With r²SCAN, we obtain for a nitrogen dangling bond with two Ga neighbours and one Al neighbour plus an added F atom, near the interface of Si$_{3}$N$_{4}$ grown on the polar faces of Al$_{0.25}$Ga$_{0.75}$N (1.0 Å deep in Al$_{0.25}$Ga$_{0.75}$N, interface 2, N-face (000-1) Al$_{0.25}$Ga$_{0.75}$N/Si$_{3}$N$_{4}$) (remark: one site in one model; shallow levels aren't counted; a lower structure may be missing; the passivant doesn't stay bonded at the defect; the defect moves or rebonds away from this site; its depth differs with its charge) a stable charge with the Fermi level at the VBM of Al0.25Ga0.75N of -1 e and a stable charge with the Fermi level at the CBM of Al0.25Ga0.75N of -2 e.